Simulation summary

orthorhombic CsYCdSe3 (Cmcm, #63) (+2% equibiaxial strain in (010), other strain components zero) was studied in AM05, where its energy relative to the unstrained cell equals 5.859 meV/atom and its mean in-plane stress, positive in tension equals 1.412 GPa.

Within MACE-MPA-0 (machine-learned potential), tetragonal BaTiO3 (P4mm, #99) ((100) plane strained biaxially by -1%) is found to have an energy relative to the unstrained cell of 1.567 meV/atom and a mean in-plane stress, positive in tension of -1.937 GPa.

InGaSb2 (P3m1) (-3.6% biaxial strain in the (10-10) plane, other dimensions held) was studied in DFT-PBEsol, where its energy relative to the unstrained cell equals 31.75 meV/atom and its mean in-plane stress, positive in tension equals -4.734 GPa.

Within PET-OMat-S (machine-learned potential), orthorhombic AgCu5Sb2 (Amm2, #38) (+2% equibiaxial strain in (001), other strain components zero) is found to have an energy relative to the unstrained cell of 7.663 meV/atom and a mean in-plane stress, positive in tension of 3.704 GPa.

orthorhombic Mo2C (Pbcn, #60) (+3% equibiaxial strain in (001), other strain components zero) was studied in MACE-MPA-0 (machine-learned potential), where its energy relative to the unstrained cell equals 44.73 meV/atom and its mean in-plane stress, positive in tension equals 17.64 GPa.

high quartz (SiO2) ([1-100] axis strained uniaxially by +2.4%) was studied in DFT-PBE, where its energy relative to the unstrained cell equals 3.165 meV/atom and its uniaxial stress, positive in tension equals 3.148 GPa.

orthorhombic K5RbS6 (Amm2, #38) ((100) plane strained biaxially by -4.5%) was studied in PBE+D3, where its energy relative to the unstrained cell equals 15.60 meV/atom and its mean in-plane stress, positive in tension equals -1.699 GPa.

Within EAM (force field), orthorhombic Pt2NiAg2Cu7 (Pmmm, #47) ((001) plane strained biaxially by -1.2%) is found to have an energy relative to the unstrained cell of 1.231 meV/atom and a mean in-plane stress, positive in tension of -1.366 GPa.

trigonal Mg3Cd5 (P3m1, #156) ([1-100] axis strained uniaxially by -3%) was studied in MACE-MPA-0 (machine-learned potential), where its energy relative to the unstrained cell equals 1.429 meV/atom and its uniaxial stress, positive in tension equals -0.681 GPa.

Within DFT-PBEsol, zircon ThGeO4 (uniaxially strained by -3% along [100], zero transverse strain) is found to have an energy relative to the unstrained cell of 12.77 meV/atom and a uniaxial stress, positive in tension of -9.976 GPa.

Within EAM (force field), orthorhombic TaW (Cmme, #67) ((100) plane strained biaxially by +1%) is found to have an energy relative to the unstrained cell of 3.821 meV/atom and a mean in-plane stress, positive in tension of 3.637 GPa.

tetragonal Ba2SnTiO6 (P4/mmm, #123) (uniaxially strained by +3% along [100], zero transverse strain) was studied in DFT-PBE, where its energy relative to the unstrained cell equals 8.688 meV/atom and its uniaxial stress, positive in tension equals 6.649 GPa.